First-principles data

- N3Ni2OPr2 (space group Fmmm): DFT (PBEsol) density ρ 8.280 g/cm3, average nearest-neighbor distance ⟨dNN⟩ 2.027 Å, lattice constant a 6.419 Å, lattice parameter b 7.536 Å, lattice parameter c 7.582 Å, average distance between O and its 2 nearest neighbours 1.937 Å
- CoRhTaZn(110) surface (space group F-43m), 8.5 Å thin film: DFT (PBEsol) work function 4.7 eV
- BeP2 (space group C2/c), Pb at the P position (Pb_P) (site 1 of 5), 1 of 16 replaced: HSE12s computed maximum bandgap in the neighbourhood of the Fermi energy 0.382 eV, computed HOMO-LUMO gap 0.000 eV
- AsLaRu2Si (space group I4mm), neutral As vacancy (V_As), 25-atom cell, chemical potentials of the pure elements: PET-OMAD-S (machine-learned potential) formation energy 4.3 eV
- KMg2Zn2Bi3 (space group R-3m): HSE06 hybrid DFT (remark: doubtful: it includes the strain energy of another functional's geometry) ΔHf -0.3 eV per atom
- BiInTe3 (space group P-1), neutral Te vacancy (next to 1 In), 30-atom cell, from the pure elements: r²SCAN+D3(BJ) formation energy 0.8 eV
- SSeTeZn3 (space group Imm2): MACE-MPA-0 (machine-learned potential) V/N 24 Å^3/atom
- Ba3SrNb2O9 (space group P-3m1), Na substituting for Ba (12-fold site), 1 in 9: WC (remark: doubtful: it includes the strain energy of another functional's geometry) energy of substitution 5.2 eV
- InMn2O6Sc (space group R3), Ga at the In position (Ga_In), 1 of 4 replaced: DFT (PBEsol) computed maximum bandgap in the neighbourhood of the Fermi energy 0.764 eV, computed HOMO-LUMO gap 0.000 eV
- As3Ga3InP (space group P1), Sb at the As position (Sb_As) (next to 2 Ga and 2 In), 1 of 12 replaced: HSE06 hybrid DFT (remark: doubtful: it includes the strain energy of another functional's geometry) energy of substitution 0.8 eV
- MnSb5Zr10 (space group C2), neutral Zr vacancy (V_Zr) (15-fold site), 32-atom cell, chemical potentials of the pure elements: HSE06 hybrid DFT (remark: doubtful: it includes the strain energy of another functional's geometry) formation energy 2.4 eV
- In3Te3Y10 (space group P-62m), Br at the Te position (Br_Te), 1 of 6 replaced: MACE-MPA-0 (machine-learned potential) energy of substitution 1.1 eV
- Ag2Cr2S6Sb (space group C2/m), vanadium at the Cr position, 1 of 6 replaced: r2SCAN meta-GGA lattice constant a 6.329 Å, lattice parameter b 10.83 Å, lattice parameter c 7.505 Å, average distance from the dopant site to its 6 nearest neighbors 2.433 Å, relative variation of the volume per atom -0.090 %
- Hf3S2SeTe3 (space group R3): rVV10 frequency of the lowest Γ-point optical mode (negative values denote imaginary frequencies) 58.51 cm-1
- Rb2InBiCl6 (space group R3): DFT (PBEsol) ΔHf -1.4 eV per atom
- Co2Ge2Zr (space group Fmmm): DFT (PBEsol) B0 179 GPa